Crystal	Symmetry	Method	Remark	Result
thortveitite-type Cd2V2O7	-	r²SCAN	-	hole eff. mass (directional harmonic avg.) 2.072 m_e; GH 30.04 GPa; Young's modulus E in the Hill approximation 81.57 GPa; ν_VRH 0.358; speed of sound (longitudinal, polycrystalline) 5.365 km/s; transverse wave speed cT in a polycrystalline solid 2.525 km/s
SrSbS2I	P21/m, no. 11	LDA	-	hole eff. mass (directional harmonic avg.) 0.749 m_e
LiYI4	P2/m, no. 10	LDA	-	hole eff. mass (directional harmonic avg.) 0.660 m_e
Bi3SbO6	Pc	PBEsol	-	hole eff. mass (directional harmonic avg.) 1.559 m_e; energy of mixing ΔE_mix (reference states: Bi2O3 and Sb2O3, both in space group P21/c) -0.535 meV per atom
ordered Ba1.5Sr0.5SnO4	Cm, no. 8	MGGAC	doubtful	hole eff. mass (directional harmonic avg.) 1.870 m_e
Sr2CN2F2	P-3m1	GAM	doubtful	hole eff. mass (directional harmonic avg.) 6.144 m_e
K2SBr6	Fm-3m, no. 225	PBEsol	doubtful	hole eff. mass (directional harmonic avg.) 0.927 m_e
Al2SiS	I-42d, no. 122	PBEsol	-	hole eff. mass (directional harmonic avg.) 0.584 m_e; GH 33.01 GPa; Young's modulus E in the Hill approximation 85.44 GPa; stiffness matrix element C11 95.68 GPa; stiffness matrix element C12 58.44 GPa; stiffness matrix element C13 52.71 GPa